Relaxed structures from a DFT study of SiH3(NiPr2) adsorbed on chlorinated monoclinic HfO2(-111), with 2.3 terminal Cl and 6.9 bridging Cl per nm²

They can include metastable forms and reference structures, such as a clean host or a free molecule. Learned potentials proposed many of the starting structures, and made any amorphous part.

A slab (C6Cl24H17Hf36NO60Si), relaxed in r2SCAN+rVV10 with the first 42 atoms held:
145
Lattice="11.8704 0 0 -4.9449 11.0328 0 0 0 32" pbc="T T F"
Cl 4.511 2.11 5
Cl -1.092 5.788 5.001
Cl 5.171 9.465 5
Cl -0.351 2.509 5.469
Cl 5.913 6.187 5.468
Cl 0.31 9.863 5.469
Cl 7.944 3.608 5.684
Cl 2.34 7.286 5.684
Cl -3.265 10.963 5.684
Cl 7.888 0.628 5.99
Cl 2.283 4.305 5.99
Cl -3.322 7.982 5.99
O 10.39 0.469 7.192
Hf 9.594 2.335 7.177
O 4.785 4.146 7.191
Hf 3.989 6.012 7.177
O -0.821 7.824 7.192
Hf -1.616 9.69 7.177
Hf 3.752 2.41 7.281
Hf -1.853 6.087 7.281
Hf 4.412 9.765 7.281
O 4.139 0.48 7.472
O -1.466 4.158 7.473
O 4.799 7.835 7.473
Hf 6.124 0.074 7.667
Hf 0.519 3.752 7.667
Hf 6.784 7.429 7.666
O 1.78 2.051 7.759
O 8.045 5.729 7.76
O 2.44 9.406 7.759
Hf 0.452 0.42 7.875
Hf 6.717 4.098 7.874
Hf 1.112 7.775 7.874
O 5.896 2.092 8.122
O 0.29 5.77 8.122
O 6.556 9.447 8.122
O -0.585 2.196 8.509
O 5.681 5.873 8.509
O 0.076 9.551 8.509
O 8.383 2.891 8.671
O 2.777 6.569 8.671
O -2.828 10.246 8.671
O 3.76 2.921 9.389
O -1.845 6.599 9.388
O 4.42 10.277 9.386
O 6.623 0.191 9.748
O 1.021 3.868 9.748
O 7.283 7.544 9.746
O 0.229 0.29 9.985
O 6.494 3.967 9.985
O 0.889 7.644 9.986
Hf 5.439 2.032 10.281
Hf -0.166 5.711 10.285
Hf 6.1 9.386 10.281
O 4.192 0.409 10.45
O -1.411 4.087 10.448
O 4.85 7.764 10.449
Hf -0.272 2.315 10.624
Hf 5.991 5.993 10.622
Hf 0.385 9.673 10.628
Hf 8.53 3.48 10.664
Hf 2.921 7.155 10.667
Hf -2.683 10.834 10.669
O 9.673 1.692 10.831
O 4.066 5.368 10.829
O -1.537 9.046 10.832
Hf 8.43 0.061 10.977
Hf 2.822 3.738 10.981
Hf -2.78 7.417 10.98
O 1.755 1.819 11.296
O 8.021 5.499 11.293
O 2.41 9.177 11.297
O 7.24 1.912 11.51
O 1.632 5.585 11.52
O -3.971 9.264 11.509
O 4.495 2.838 11.885
O -1.107 6.519 11.885
O 5.154 10.193 11.879
O -0.121 2.906 12.644
O 6.144 6.588 12.639
O 8.853 3.593 12.747
O 0.527 10.263 12.656
O 3.236 7.264 12.751
O -2.361 10.942 12.753
O 7.978 0.005 13.14
O 2.373 3.674 13.145
O -3.231 7.357 13.143
Hf 1.549 1.673 13.416
Hf 7.814 5.359 13.409
Hf 2.203 9.036 13.412
O 0.201 0.059 13.492
O 6.477 3.745 13.493
O 0.868 7.413 13.515
Hf 7.737 2.029 13.557
Hf 2.128 5.697 13.573
Hf -3.48 9.379 13.565
O 9.717 1.625 13.813
O 4.113 5.298 13.802
O -1.494 8.978 13.822
Hf 4.503 3.366 13.981
Hf -1.106 7.048 13.995
Hf 5.158 10.725 13.983
O 3.464 1.624 14.135
Hf -1.352 3.446 14.139
O -2.145 5.309 14.125
Hf 4.908 7.122 14.131
O 4.116 8.987 14.116
Hf -0.695 10.796 14.169
Cl 6.007 1.489 15.246
Cl 6.637 8.802 15.246
Cl 0.382 5.144 15.267
Cl 0.314 2.17 15.607
Cl 6.57 5.831 15.605
Cl 0.997 9.535 15.615
Cl 8.6 3.257 15.819
Cl 2.991 6.934 15.815
Cl -2.695 10.593 15.778
Cl 3.748 3.678 16.271
Cl -1.802 7.347 16.3
Cl 4.488 11.011 16.293
H 4.439 0.635 17.223
H 6.222 3.399 17.845
H 7.424 1.014 18.235
H 1.693 10.508 18.614
Si 4.061 0.754 18.666
H 2.75 1.446 18.702
C 6.225 3.757 18.876
H 6.085 4.84 18.857
C 7.2 0.313 19.041
H -1.014 10.386 19.142
H 4.16 3.364 19.208
H 7.209 3.559 19.307
H 3.199 10.946 19.416
N 5.173 1.62 19.637
C 5.109 3.089 19.681
C 6.403 0.994 20.151
H 7.022 1.802 20.55
H 0.553 10.227 20.956
C 5.072 3.605 21.118
H 4.966 4.691 21.131
C 6.107 0.033 21.299
H 4.234 3.166 21.66
H 5.992 3.358 21.653
H 2.089 10.662 21.711
H 5.564 0.544 22.095

A slab (C6Cl24H17Hf36NO60Si), relaxed in r2SCAN+rVV10 with the first 42 atoms held:
145
Lattice="11.8704 0 0 -4.9449 11.0328 0 0 0 32" pbc="T T F"
Cl 4.511 2.11 5
Cl -1.092 5.788 5.001
Cl 5.171 9.465 5
Cl -0.351 2.509 5.469
Cl 5.913 6.187 5.468
Cl 0.31 9.863 5.469
Cl 7.944 3.608 5.684
Cl 2.34 7.286 5.684
Cl -3.265 10.963 5.684
Cl 7.888 0.628 5.99
Cl 2.283 4.305 5.99
Cl -3.322 7.982 5.99
O 10.39 0.469 7.192
Hf 9.594 2.335 7.177
O 4.785 4.146 7.191
Hf 3.989 6.012 7.177
O -0.821 7.824 7.192
Hf -1.616 9.69 7.177
Hf 3.752 2.41 7.281
Hf -1.853 6.087 7.281
Hf 4.412 9.765 7.281
O 4.139 0.48 7.472
O -1.466 4.158 7.473
O 4.799 7.835 7.473
Hf 6.124 0.074 7.667
Hf 0.519 3.752 7.667
Hf 6.784 7.429 7.666
O 1.78 2.051 7.759
O 8.045 5.729 7.76
O 2.44 9.406 7.759
Hf 0.452 0.42 7.875
Hf 6.717 4.098 7.874
Hf 1.112 7.775 7.874
O 5.896 2.092 8.122
O 0.29 5.77 8.122
O 6.556 9.447 8.122
O -0.585 2.196 8.509
O 5.681 5.873 8.509
O 0.076 9.551 8.509
O 8.383 2.891 8.671
O 2.777 6.569 8.671
O -2.828 10.246 8.671
O 3.759 2.921 9.389
O -1.845 6.599 9.388
O 4.42 10.276 9.389
O 6.624 0.19 9.748
O 1.019 3.868 9.748
O 7.284 7.546 9.747
O 0.23 0.289 9.986
O 6.495 3.966 9.985
O 0.89 7.644 9.986
Hf 5.438 2.033 10.284
Hf -0.166 5.71 10.284
Hf 6.098 9.387 10.284
O 4.192 0.409 10.451
O -1.413 4.087 10.452
O 4.851 7.764 10.45
Hf -0.272 2.315 10.623
Hf 5.992 5.993 10.621
Hf 0.388 9.671 10.623
Hf 8.528 3.476 10.666
Hf 2.922 7.154 10.667
Hf -2.682 10.832 10.668
O 9.673 1.69 10.828
O 4.067 5.369 10.827
O -1.538 9.047 10.828
Hf 8.429 0.061 10.982
Hf 2.825 3.739 10.983
Hf -2.781 7.418 10.98
O 1.755 1.819 11.296
O 8.021 5.497 11.292
O 2.414 9.175 11.296
O 7.239 1.907 11.517
O 1.633 5.585 11.518
O -3.972 9.265 11.516
O 4.496 2.842 11.884
O -1.108 6.522 11.883
O 5.157 10.197 11.884
O -0.122 2.904 12.642
O 6.142 6.583 12.639
O 0.536 10.26 12.644
O 8.845 3.584 12.749
O 3.239 7.264 12.751
O -2.365 10.941 12.752
O 7.975 0 13.146
O 2.37 3.678 13.149
O -3.235 7.356 13.143
Hf 1.548 1.678 13.413
Hf 7.814 5.354 13.405
Hf 2.206 9.033 13.413
O 0.208 0.059 13.509
O 6.474 3.733 13.506
O 0.867 7.413 13.507
Hf 7.732 2.021 13.571
Hf 2.126 5.699 13.574
Hf -3.478 9.378 13.572
O 9.717 1.622 13.808
O 4.112 5.3 13.804
O -1.494 8.977 13.81
Hf 4.501 3.369 13.995
Hf -1.106 7.046 13.988
Hf 5.16 10.723 13.99
O 3.465 1.629 14.119
Hf -1.352 3.442 14.136
O -2.141 5.305 14.108
Hf 4.91 7.122 14.134
O 4.12 8.985 14.119
Hf -0.694 10.798 14.14
Cl 5.989 1.466 15.27
Cl 0.376 5.148 15.27
Cl 6.642 8.819 15.259
Cl 0.316 2.169 15.607
Cl 6.58 5.835 15.591
Cl 0.971 9.519 15.609
Cl 8.597 3.261 15.814
Cl 2.984 6.932 15.808
Cl -2.622 10.611 15.812
Cl 3.793 3.671 16.29
Cl -1.844 7.336 16.282
Cl 4.447 11.031 16.287
H 5.545 7.299 17.734
H 7.902 8.608 17.956
H 7.572 6.535 18.136
H 4.762 8.816 18.187
H 7.125 4.093 18.311
H 6.937 10.028 18.374
C 5.219 7.906 18.582
H 9.435 5.045 18.693
H 5.691 5.034 18.754
C 7.42 9.136 18.782
C 6.716 4.797 19.042
C 7.571 6.061 19.122
H 4.461 7.338 19.123
C 9.024 5.722 19.446
H -2.232 6.624 19.47
C 6.398 8.243 19.493
H -3.667 9.451 19.474
H 6.687 4.296 20.012
N 7.008 7.038 20.066
H 5.999 8.814 20.338
H 9.105 5.223 20.416
Si 7.269 6.936 21.76
H 7.258 5.515 22.191
H -3.314 7.518 22.245
H 6.17 7.678 22.427

A slab (C6Cl24H17Hf36NO60Si), relaxed in r2SCAN+rVV10 with the first 42 atoms held:
145
Lattice="11.8704 0 0 -4.9449 11.0328 0 0 0 32" pbc="T T F"
Cl 4.511 2.11 5
Cl -1.092 5.788 5.001
Cl 5.171 9.465 5
Cl -0.351 2.509 5.469
Cl 5.913 6.187 5.468
Cl 0.31 9.863 5.469
Cl 7.944 3.608 5.684
Cl 2.34 7.286 5.684
Cl -3.265 10.963 5.684
Cl 7.888 0.628 5.99
Cl 2.283 4.305 5.99
Cl -3.322 7.982 5.99
O 10.39 0.469 7.192
Hf 9.594 2.335 7.177
O 4.785 4.146 7.191
Hf 3.989 6.012 7.177
O -0.821 7.824 7.192
Hf -1.616 9.69 7.177
Hf 3.752 2.41 7.281
Hf -1.853 6.087 7.281
Hf 4.412 9.765 7.281
O 4.139 0.48 7.472
O -1.466 4.158 7.473
O 4.799 7.835 7.473
Hf 6.124 0.074 7.667
Hf 0.519 3.752 7.667
Hf 6.784 7.429 7.666
O 1.78 2.051 7.759
O 8.045 5.729 7.76
O 2.44 9.406 7.759
Hf 0.452 0.42 7.875
Hf 6.717 4.098 7.874
Hf 1.112 7.775 7.874
O 5.896 2.092 8.122
O 0.29 5.77 8.122
O 6.556 9.447 8.122
O -0.585 2.196 8.509
O 5.681 5.873 8.509
O 0.076 9.551 8.509
O 8.383 2.891 8.671
O 2.777 6.569 8.671
O -2.828 10.246 8.671
O 3.76 2.921 9.388
O -1.846 6.598 9.389
O 4.419 10.276 9.389
O 6.624 0.19 9.748
O 1.019 3.868 9.747
O 7.284 7.545 9.747
O 0.229 0.289 9.986
O 6.495 3.966 9.985
O 0.89 7.644 9.985
Hf 5.438 2.032 10.284
Hf -0.167 5.71 10.284
Hf 6.098 9.387 10.284
O 4.192 0.409 10.452
O -1.414 4.087 10.452
O 4.852 7.764 10.452
Hf -0.273 2.315 10.622
Hf 5.993 5.992 10.622
Hf 0.388 9.67 10.623
Hf 8.527 3.476 10.668
Hf 2.922 7.155 10.667
Hf -2.683 10.831 10.667
O 9.672 1.691 10.828
O 4.067 5.369 10.827
O -1.538 9.046 10.827
Hf 8.429 0.061 10.983
Hf 2.824 3.74 10.981
Hf -2.782 7.417 10.982
O 1.755 1.819 11.293
O 8.021 5.496 11.296
O 2.415 9.175 11.297
O 7.238 1.907 11.518
O 1.633 5.586 11.517
O -3.972 9.263 11.517
O 4.497 2.845 11.884
O -1.108 6.522 11.884
O 5.157 10.199 11.884
O -0.123 2.904 12.641
O 6.144 6.581 12.641
O 0.538 10.26 12.643
O 3.239 7.263 12.75
O 8.844 3.583 12.751
O -2.366 10.939 12.75
O 7.975 0.001 13.148
O 2.369 3.678 13.145
O -3.235 7.355 13.145
Hf 1.549 1.676 13.408
Hf 7.813 5.353 13.413
Hf 2.207 9.032 13.413
O 0.209 0.056 13.509
O 6.472 3.734 13.508
O 0.868 7.413 13.509
Hf 7.731 2.021 13.575
Hf 2.126 5.7 13.573
Hf -3.478 9.376 13.573
O 9.717 1.622 13.811
O 4.112 5.299 13.806
O -1.493 8.978 13.805
Hf 4.499 3.369 13.99
Hf -1.106 7.046 13.99
Hf 5.161 10.724 13.993
O 3.466 1.627 14.109
Hf -1.353 3.442 14.136
O -2.139 5.304 14.109
Hf 4.913 7.121 14.133
O 4.126 8.984 14.111
Hf -0.693 10.797 14.137
Cl 5.982 1.47 15.272
Cl 0.376 5.151 15.272
Cl 6.645 8.821 15.268
Cl 0.324 2.167 15.597
Cl 6.572 5.841 15.607
Cl 0.97 9.52 15.609
Cl 8.59 3.262 15.81
Cl 2.988 6.942 15.802
Cl -2.617 10.615 15.813
Cl 3.751 3.662 16.282
Cl -1.855 7.345 16.276
Cl 4.445 11.021 16.29
H -0.845 3.438 17.822
H 0.872 6.901 17.808
H 1.251 4.764 18.117
H -1.184 5.11 18.324
H 1.32 2.319 18.475
H 3.17 5.608 18.481
C -0.731 4.165 18.631
H 1.58 8.324 18.572
C 0.996 7.42 18.762
C 0.743 4.348 18.995
H 0.003 7.713 19.107
H 3.692 7.123 19.216
C 1.409 3.012 19.316
C 3.129 6.204 19.395
H 2.468 3.157 19.532
H -1.297 3.775 19.482
C 1.69 6.528 19.793
N 0.921 5.313 20.091
H 0.941 2.55 20.188
H 3.625 5.641 20.188
H 1.736 7.093 20.732
H -1.364 5.99 21.396
Si -0.051 5.285 21.507
H -0.352 3.88 21.881
H 0.711 5.951 22.592

A slab (C6Cl24H17Hf36NO60Si), relaxed in r2SCAN+rVV10 with the first 42 atoms held:
145
Lattice="11.8704 0 0 -4.9449 11.0328 0 0 0 32" pbc="T T F"
Cl 4.511 2.11 5
Cl -1.092 5.788 5.001
Cl 5.171 9.465 5
Cl -0.351 2.509 5.469
Cl 5.913 6.187 5.468
Cl 0.31 9.863 5.469
Cl 7.944 3.608 5.684
Cl 2.34 7.286 5.684
Cl -3.265 10.963 5.684
Cl 7.888 0.628 5.99
Cl 2.283 4.305 5.99
Cl -3.322 7.982 5.99
O 10.39 0.469 7.192
Hf 9.594 2.335 7.177
O 4.785 4.146 7.191
Hf 3.989 6.012 7.177
O -0.821 7.824 7.192
Hf -1.616 9.69 7.177
Hf 3.752 2.41 7.281
Hf -1.853 6.087 7.281
Hf 4.412 9.765 7.281
O 4.139 0.48 7.472
O -1.466 4.158 7.473
O 4.799 7.835 7.473
Hf 6.124 0.074 7.667
Hf 0.519 3.752 7.667
Hf 6.784 7.429 7.666
O 1.78 2.051 7.759
O 8.045 5.729 7.76
O 2.44 9.406 7.759
Hf 0.452 0.42 7.875
Hf 6.717 4.098 7.874
Hf 1.112 7.775 7.874
O 5.896 2.092 8.122
O 0.29 5.77 8.122
O 6.556 9.447 8.122
O -0.585 2.196 8.509
O 5.681 5.873 8.509
O 0.076 9.551 8.509
O 8.383 2.891 8.671
O 2.777 6.569 8.671
O -2.828 10.246 8.671
O 3.759 2.922 9.389
O -1.846 6.599 9.388
O 4.421 10.275 9.387
O 6.624 0.189 9.747
O 1.02 3.868 9.748
O 7.284 7.546 9.747
O 0.229 0.289 9.986
O 6.494 3.967 9.985
O 0.89 7.644 9.986
Hf 5.438 2.032 10.283
Hf -0.167 5.711 10.283
Hf 6.1 9.386 10.283
O -1.413 4.087 10.45
O 4.191 0.409 10.45
O 4.851 7.764 10.45
Hf -0.273 2.316 10.622
Hf 5.992 5.993 10.623
Hf 0.387 9.671 10.624
Hf 8.528 3.479 10.665
Hf 2.922 7.155 10.668
Hf -2.683 10.832 10.668
O 9.673 1.691 10.828
O 4.067 5.369 10.83
O -1.539 9.047 10.828
Hf 8.43 0.061 10.979
Hf 2.824 3.739 10.983
Hf -2.782 7.418 10.981
O 1.755 1.82 11.296
O 8.019 5.499 11.294
O 2.414 9.175 11.295
O 7.239 1.909 11.511
O 1.633 5.586 11.518
O -3.972 9.264 11.517
O 4.495 2.84 11.884
O -1.107 6.524 11.882
O 5.157 10.195 11.883
O -0.122 2.906 12.642
O 6.141 6.585 12.643
O 0.534 10.259 12.644
O 8.847 3.586 12.746
O 3.239 7.264 12.753
O -2.365 10.941 12.753
O 7.978 0.001 13.14
O 2.37 3.679 13.149
O -3.235 7.357 13.143
Hf 1.547 1.677 13.412
Hf 7.813 5.356 13.411
Hf 2.204 9.035 13.413
O 0.207 0.058 13.508
O 6.473 3.741 13.5
O 0.869 7.414 13.511
Hf 7.734 2.025 13.56
Hf 2.126 5.7 13.573
Hf -3.478 9.377 13.575
O 9.718 1.622 13.807
O 4.11 5.299 13.813
O -1.493 8.978 13.81
Hf 4.501 3.368 13.993
Hf -1.106 7.046 13.987
Hf 5.158 10.724 13.987
O 3.457 1.63 14.125
Hf -1.353 3.442 14.137
O -2.138 5.304 14.104
Hf 4.91 7.121 14.138
O 4.118 8.985 14.124
Hf -0.695 10.8 14.143
Cl 5.989 1.461 15.23
Cl 0.378 5.149 15.271
Cl 6.64 8.825 15.267
Cl 0.318 2.17 15.608
Cl 6.579 5.847 15.605
Cl 0.977 9.526 15.611
Cl 8.585 3.262 15.805
Cl 2.986 6.928 15.818
Cl -2.625 10.605 15.813
Cl 9.392 0.003 16.286
Cl 3.821 3.66 16.3
Cl -1.864 7.327 16.271
H 4.535 0.695 17.883
H 3.008 8.982 18.032
H 6.754 1.665 18.089
H -0.768 9.229 18.35
H 0.645 8.175 18.404
Si 5.654 0.993 18.825
C -0.124 8.649 19.015
H 8.22 0.176 19.051
H 4.397 9.04 19.124
C 3.307 9.086 19.076
H -0.735 7.865 19.468
N 1.359 10.581 19.479
H 2.915 8.234 19.637
C 2.811 10.414 19.643
H 5.101 1.965 19.812
C 0.496 9.551 20.079
H -1.277 10.775 20.376
H 1.132 8.934 20.721
C -0.585 10.164 20.965
C 3.255 10.599 21.095
H 4.342 10.528 21.177
H -1.175 9.381 21.445
H 7.888 0.542 21.471
H 2.826 9.832 21.744
H -0.147 10.798 21.737

A slab (C6Cl24H17Hf36NO60Si), relaxed in r2SCAN+rVV10 with the first 42 atoms held:
145
Lattice="11.8704 0 0 -4.9449 11.0328 0 0 0 32" pbc="T T F"
Cl 4.511 2.11 5
Cl -1.092 5.788 5.001
Cl 5.171 9.465 5
Cl -0.351 2.509 5.469
Cl 5.913 6.187 5.468
Cl 0.31 9.863 5.469
Cl 7.944 3.608 5.684
Cl 2.34 7.286 5.684
Cl -3.265 10.963 5.684
Cl 7.888 0.628 5.99
Cl 2.283 4.305 5.99
Cl -3.322 7.982 5.99
O 10.39 0.469 7.192
Hf 9.594 2.335 7.177
O 4.785 4.146 7.191
Hf 3.989 6.012 7.177
O -0.821 7.824 7.192
Hf -1.616 9.69 7.177
Hf 3.752 2.41 7.281
Hf -1.853 6.087 7.281
Hf 4.412 9.765 7.281
O 4.139 0.48 7.472
O -1.466 4.158 7.473
O 4.799 7.835 7.473
Hf 6.124 0.074 7.667
Hf 0.519 3.752 7.667
Hf 6.784 7.429 7.666
O 1.78 2.051 7.759
O 8.045 5.729 7.76
O 2.44 9.406 7.759
Hf 0.452 0.42 7.875
Hf 6.717 4.098 7.874
Hf 1.112 7.775 7.874
O 5.896 2.092 8.122
O 0.29 5.77 8.122
O 6.556 9.447 8.122
O -0.585 2.196 8.509
O 5.681 5.873 8.509
O 0.076 9.551 8.509
O 8.383 2.891 8.671
O 2.777 6.569 8.671
O -2.828 10.246 8.671
O 3.765 2.921 9.399
O -1.837 6.593 9.391
O 4.411 10.283 9.375
O 6.613 0.197 9.747
O 7.285 7.535 9.744
O 1.028 3.875 9.754
O 0.229 0.295 9.987
O 6.493 3.958 9.983
O 0.89 7.646 9.983
Hf 5.445 2.028 10.276
Hf -0.163 5.717 10.291
Hf 6.088 9.377 10.274
O 4.85 7.759 10.439
O 4.189 0.413 10.465
O -1.402 4.082 10.453
Hf -0.27 2.313 10.63
Hf 5.998 5.979 10.62
Hf 0.375 9.67 10.624
Hf 8.538 3.475 10.662
Hf 2.924 7.16 10.667
Hf -2.689 10.834 10.678
O 4.06 5.365 10.825
O -1.543 9.049 10.828
O 9.678 1.687 10.853
Hf 8.419 0.065 10.971
Hf 2.815 3.752 10.977
Hf -2.784 7.42 10.981
O 1.761 1.835 11.298
O 8.052 5.469 11.277
O 2.39 9.185 11.3
O 7.237 1.925 11.516
O 1.65 5.605 11.532
O -3.981 9.269 11.475
O 4.51 2.83 11.907
O -1.093 6.534 11.888
O 5.113 10.182 11.854
O 6.13 6.476 12.596
O -0.133 2.904 12.66
O 0.48 10.239 12.674
O 8.871 3.562 12.762
O 3.289 7.313 12.756
O -2.398 10.938 12.768
O 7.961 0.011 13.124
O -3.261 7.33 13.097
O 2.412 3.699 13.153
O 0.191 0.129 13.442
Hf 1.548 1.681 13.411
Hf 7.819 5.363 13.387
Hf 2.183 9.053 13.416
O 0.885 7.426 13.528
Hf -3.698 9.337 13.544
Hf 7.765 2.015 13.566
O 6.492 3.756 13.59
Hf 2.21 5.735 13.59
Hf 4.508 3.369 13.93
O 4.181 5.311 13.888
O -1.613 8.944 13.885
O 9.699 1.591 14.005
Hf -1.106 7.051 13.989
Hf 5.21 10.617 13.954
O -2.135 5.304 14.129
Hf 5.005 7.292 14.098
Hf -0.796 10.737 14.133
Hf -1.349 3.427 14.162
O 3.417 1.62 14.264
O 4.013 9.035 14.288
Cl 6.011 1.424 15.215
Cl 0.423 5.147 15.231
Cl 0.394 2.216 15.626
Cl 6.764 6.301 15.59
Cl 0.905 9.505 15.645
Cl 3.038 6.916 15.837
Cl -2.914 10.431 15.81
Cl 8.565 3.316 15.88
Cl 3.975 3.716 16.404
Cl -1.691 7.272 16.365
Cl 5.313 10.669 16.394
H 4.221 0.732 16.982
H 2.105 1.533 18.112
H 6.585 3.578 18.058
Si 3.435 0.927 18.191
H 6.135 1.139 18.268
H 4.497 2.881 18.252
H 7.881 2.73 18.887
N 4.499 2.193 19.038
C 6.837 3.031 18.968
C 5.976 1.791 19.134
H 3.694 4.805 19.115
H 2.254 3.789 19.156
Cl -1.537 10.234 19.262
C 3.112 4.127 19.74
H 6.747 3.704 19.824
C 3.946 2.955 20.235
H 7.337 0.706 20.342
C 6.295 1.021 20.399
H 5.681 0.13 20.511
H 2.737 4.685 20.599
H 2.244 1.697 20.712
H 4.824 3.343 20.754
C 3.164 2.058 21.177
H 6.19 1.646 21.289
H 3.74 1.197 21.512
H 2.878 2.641 22.053
